DFT results

CaMnPb [P4/nmm] was studied in PET-OMat-S (machine-learned potential) (remark: not the ground state), where its shear modulus (Hill average) equals 23.95 GPa, its Young's modulus (Hill average) equals 60.07 GPa, its elastic constant C11 equals 73.74 GPa, its elastic constant C12 equals 16.57 GPa, its elastic constant C13 equals 31.20 GPa and its elastic constant C33 equals 61.37 GPa. Within PET-OMat-S (machine-learned potential), tetragonal PbFe₂SnO₆ [P4/mmm] is found to have a shear modulus (Hill average) of 55.58 GPa, a Young's modulus (Hill average) of 147.4 GPa, an elastic constant C11 of 177.9 GPa, an elastic constant C12 of 123.4 GPa, an elastic constant C13 of 114.0 GPa and an elastic constant C33 of 218.2 GPa. tetragonal MnGe₃Se₃Te [P4/mmm] was studied in MACE-MPA-0 (machine-learned potential) (remark: not the ground state), where its shear modulus (Hill average) equals 33.15 GPa, its Young's modulus (Hill average) equals 84.27 GPa, its elastic constant C11 equals 140.1 GPa, its elastic constant C12 equals 19.03 GPa, its elastic constant C13 equals 22.21 GPa and its elastic constant C33 equals 145.2 GPa. monoclinic SrGa₂O₄ [Cc] was studied in MACE-MPA-0 (machine-learned potential), where its shear modulus (Hill average) equals 35.94 GPa, its Young's modulus (Hill average) equals 91.00 GPa, its Poisson's ratio (Hill average) equals 0.266, its longitudinal speed of sound in a polycrystal equals 4.971 km/s, its transverse speed of sound in a polycrystal equals 2.807 km/s and its elastic Debye temperature equals 375.8 K.